Computed values

At the r2SCAN level, cubic ZrN shows a formation enthalpy of -1.94 eV atom⁻¹. As measured, it has a formation enthalpy of -365.5 kJ/mol (B1).
At the PET-OMat-S+D3(BJ) (machine-learned potential) level, Bi7SbTe12 [No. 160] shows a formation enthalpy of -0.21 eV atom⁻¹.
At the r²SCAN+rVV10 level, 3R-MoSe2 (remark: doubtful: it includes the strain energy of another functional's geometry) shows a formation enthalpy of -0.74 eV atom⁻¹. In the lab, MoSe2 (P63/mmc) shows a formation enthalpy of -234.4 kJ/mol (298 K, fluorine combustion calorimetry).
According to PBEsol, Ni2CuAg3 [No. 38] has a formation enthalpy of 0.18 eV atom⁻¹.
According to PBEsol, a sheet of In6Te3SeS2 has a formation enthalpy of -0.38 eV atom⁻¹.
At the WC level, C11b WSi2 (remark: doubtful: it includes the strain energy of another functional's geometry) shows a formation enthalpy of -0.40 eV atom⁻¹. Measurements on WSi2 (I4/mmm) find a formation enthalpy of -22.168 kcal/mol (298 K).
According to PET-MAD-S 1.6 (machine-learned potential), a sheet of Y2C2IBr [No. 8] (1-layer) (remark: doubtful: it includes the strain energy of another functional's geometry) has a formation enthalpy of -1.27 eV atom⁻¹.
According to PBEsol, K6Cl5Br [C2/m] has a formation enthalpy of -1.96 eV atom⁻¹.
At the optB88-vdW level, Bi3Sb3Se4Te5 [No. 8] (remark: doubtful: it includes the strain energy of another functional's geometry) shows a formation enthalpy of -0.22 eV atom⁻¹.
At the PBEsol level, Ta2VN3 [No. 174] shows a formation enthalpy of -1.27 eV atom⁻¹.
According to LDA, Bi2O2IBr [Pmn21] (remark: doubtful: it includes the strain energy of another functional's geometry) has a formation enthalpy of -1.28 eV atom⁻¹.
At the PBEsol level, YBiSbO4Br [No. 139] shows a formation enthalpy of -2.09 eV atom⁻¹.